We ran r2SCAN molecular dynamics on one impact of a neutral 25 eV Kr atom on amorphous SiO2 with Si-CH3 at a density of 4.1 nm⁻² (incident along the normal, on a line that passes 0.98 Å from H 1.2 Å above the top and 1.54 Å from H 1.4 Å above the top, slab at 0 K) (remark: one trajectory, not a mean; a learned potential made the glass) and found that its maximum depth d_max of Kr below the topmost host atom (negative above it) is 3.86 angstrom, its shortest distance reached between the projectile and any carbon atom is 2.26 angstrom, its shortest distance reached between the projectile and any hydrogen atom is 1.90 angstrom, its shortest distance reached between the projectile and any oxygen atom is 2.50 angstrom and its shortest distance reached between the projectile and any silicon atom is 2.03 angstrom.